When TiWSi in Fmmm is calculated with r2SCAN, the atomic volume is 14.8 A^3/atom.
When ScMoO3 in R3c is calculated with r²SCAN+U, the atomic volume is 11.9 A^3/atom.
We ran r2SCAN on ThFe4Ni8 in I4/mmm and found that its atomic volume is 12.4 A^3/atom.
When Fe8NiPt7 in P4/mmm is calculated with r2SCAN, the atomic volume is 13.6 A^3/atom.
We ran r2SCAN on Na4CaSI4 in I4/mmm and found that its atomic volume is 30.8 A^3/atom.
We ran r²SCAN+rVV10 on Cu2AsF in P1 and found that its atomic volume is 14.1 A^3/atom.
When calcium nitride in Pnma (spin-paired calculation) is calculated with r2SCAN, the atomic volume is 16.8 A^3/atom.
We ran r²SCAN+U+rVV10 on PbMnZrO5 in R3 and found that its atomic volume is 12.2 A^3/atom.
When Ca11B16 in P4/mmm (no spin) is calculated with r2SCAN, the atomic volume is 19.0 A^3/atom.
We ran r2SCAN on GaSiO2(BO3) in P2_1/c and found that its atomic volume is 11.1 A^3/atom.
We ran r2SCAN on W2FeB2 in P4/mbm and found that its atomic volume is 10.5 A^3/atom.
We ran r2SCAN on RbNaO in P4/nmm and found that its atomic volume is 17.8 A^3/atom.